Computed values

a free-standing (100) film of 6 cation layers cut from monoclinic (P21/c) HfO2, with 1 HCl taken up on each face per 27 Å² cell | PBEsol on r²SCAN+rVV10 geometries (remark: not checked against measurements) | γ_surf (mean of both faces, relative to the crystal and free HCl at 0 K) 0.68 J m⁻² | E − E_ref (ref.: bulk monoclinic P21/c with isolated HCl at 0 K) 193.2 meV per cation | total-energy change on adsorption per HCl added to the pristine slab (negative if stabilizing) -1.923 eV
a free-standing (101) film of 5 cation layers cut from tetragonal (P42/nmc) ZrO2, indexed on a 3.6 × 3.6 × 5.2 Å cell, with 3 H2O taken up on each face per 45 Å² cell | r²SCAN on r²SCAN+rVV10 geometries (remark: the same calculation in r2SCAN+rVV10 missed its lab check) | γ_surf (mean of both faces, relative to the crystal and free H2O at 0 K) -0.05 J m⁻² | total-energy change on adsorption per H2O added to the pristine slab (negative if stabilizing) -1.216 eV
isolated slab of 6 cation layers cut parallel to the (-201) plane of β-Ga2O3 (space group C2/m), 12.2 × 3.0 × 5.8 Å cell setting, bare surfaces, lateral lattice parameters relaxed, areas from the unrelaxed slab | PBEsol on r²SCAN+rVV10 geometries (remark: not checked against measurements) | γ_surf (mean of both faces) 0.89 J m⁻² | energy relative to the bulk β (C2/m) phase 207.5 meV per cation | magnitude of the vacuum potential step across the slab 0.00 eV
pentamolybdenum trisilicide (100) (I4/mcm), outer planes as cut: Mo2/Mo2Si2/Mo2/Si2 at depths of 0.0/0.7/1.5/2.4 Å, axes: 9.7 × 9.7 × 4.9 Å | r²SCAN+rVV10//rev-vdW-DF2 (remark: not checked against measurements) | γ_surf (at mid-range chemical potentials) 3.33 J m⁻²